Calculated properties

Lu3Pt intermetallic (Pnma) by r²SCAN → Js 0.028 T, DOS spin polarization at EF 9 %
Ni17S18 (nickel sulfide) (R-3m) by r²SCAN → Js 0.036 T, DOS spin polarization at EF 18 %
NiPt12Cu6 intermetallic (R-3) by r²SCAN → Js 0.055 T, DOS spin polarization at EF -9 %
MgRhF6 (R-3) by r²SCAN → Js 0.12 T
Cs4ScPu3S8 (cesium scandium plutonium sulfide) (R-3m) by r2SCAN+rVV10 → Js 0.38 T
Y3CuAl3 intermetallic (C2/m) by r²SCAN → Js 0.043 T, DOS spin polarization at EF 13 %
Sc3CoNi2 intermetallic (P4/mmm) by r²SCAN → Js 0.11 T, DOS spin polarization at EF 18 %
FeNi4Cu2 (C2/m) by r²SCAN → Js 0.82 T, DOS spin polarization at EF -64 %